First-principles data

Q: What does rev-vdW-DF2 give for the surface reaction CH3CH(CH3)NCHCNC(CH3)CH3_ads → CH3CH(CH2)NCHCNC(CH3)CH3_ads + H_ads on CoSi2(110), Co/Si termination?
A: The C–H distance in the transition state, breaking bond is 1.53 angstrom, the imaginary frequency of the transition state (magnitude, rigid slab) is 869 cm^-1, the q_ads(TS), net Bader charge is -1.90 e and the ZPE correction to the forward barrier is -0.13 eV.

Q: What does rev-vdW-DF2 give for the reaction Ru(PhEt)(chd)* → Ru(cyclo[CH2CHCHCHCHCH])(PhEt)* + H* on Ru(0001) precovered with 7.5 CO per nm² (1.59 nm² cell, PhEt: ethylbenzene, chd: 1,3-cyclohexadiene)?
A: The C–H distance in the transition state, breaking bond is 1.54 angstrom, the imaginary frequency of the transition state (magnitude, rigid slab) is 555 cm^-1, the q_ads(TS), net Bader charge is 0.74 e and the ZPE correction to the forward barrier is -0.10 eV.

Task: estimate the rev-vdW-DF2 result for the reaction CH2* + O* → CH* + OH* on Rh(100).
Answer: C–H distance in the transition state, breaking bond 1.31 angstrom, H–O distance in the transition state, forming bond 1.31 angstrom, imaginary frequency of the transition state (magnitude, rigid slab) 1386 cm^-1, q_ads(TS), net Bader charge -0.79 e and ZPE correction to the forward barrier -0.03 eV

Q: What does rev-vdW-DF2 give for CH2CH(ads) → C2H2(ads) + H(ads) on Al-terminated NiAl(100)?
A: The C–H distance in the transition state, breaking bond is 1.82 angstrom, the imaginary frequency of the transition state (magnitude, rigid slab) is 610 cm^-1, the q_ads(TS), net Bader charge is -2.30 e and the ZPE correction to the forward barrier is -0.10 eV.

Q: What does rev-vdW-DF2 give for the reaction CH3CCH2* → CH3CCH* + H* on Al-terminated Ni2Al3(10-11)?
A: The C–H distance in the transition state, breaking bond is 1.75 angstrom, the imaginary frequency of the transition state (magnitude, rigid slab) is 706 cm^-1, the q_ads(TS), net Bader charge is -2.37 e and the ZPE correction to the forward barrier is -0.11 eV.

Q: What does rev-vdW-DF2 give for CH3CHCHC(CH3)O* → CH3CCHC(CH3)O* + H* on Al/Cu-terminated θ-CuAl2(101)?
A: The C–H distance in the transition state, breaking bond is 1.86 angstrom, the imaginary frequency of the transition state (magnitude, rigid slab) is 837 cm^-1, the q_ads(TS), net Bader charge is -1.72 e and the ZPE correction to the forward barrier is -0.19 eV.

Q: What does rev-vdW-DF2 give for the reaction Mo(CH2CHCH2)Cp(CO)2* → Mo(CH2CCH2)Cp(CO)2* + H* on Mo(321) precovered with 10.8 H per nm² (1.67 nm² cell) (remark: the barrier may be too low, as DFT didn't follow the whole path)?
A: The C–H distance in the transition state, breaking bond is 1.50 angstrom, the imaginary frequency of the transition state (magnitude, rigid slab) is 565 cm^-1, the q_ads(TS), net Bader charge is -2.60 e and the ZPE correction to the forward barrier is -0.06 eV.

Q: What does rev-vdW-DF2 give for the reaction Ru(acac)3* → Ru(CH3C(O)CHC(CH2)O)(acac)2* + H* on Al/Ru-terminated RuAl(110) (acac: acetylacetonate) (remark: the barrier may be far too high, as the path may not begin at the reactant's lowest pose)?
A: The C–H distance in the transition state, breaking bond is 1.46 angstrom, the imaginary frequency of the transition state (magnitude, rigid slab) is 789 cm^-1, the q_ads(TS), net Bader charge is -2.20 e and the ZPE correction to the forward barrier is -0.13 eV.

Task: estimate the rev-vdW-DF2 result for the bond-breaking step Ir(CH2CHCH2)3* → Ir(CH2CHCH2)2(CH2CHCH)* + hydrogen adatom on iridium (211) with a preadsorbed CH2CHCH2 density of 2.2 nm⁻² (in-plane cell area 1.82 nm²).
Answer: C–H distance in the transition state, breaking bond 1.56 angstrom, imaginary frequency of the transition state (magnitude, rigid slab) 757 cm^-1, q_ads(TS), net Bader charge -0.43 e and ZPE correction to the forward barrier -0.11 eV